## wolframite-type ferrous tungstate, (001) surface, slab thickness = 4.9 Å
r2SCAN meta-GGA results
computed energy band gap: 0.54 eV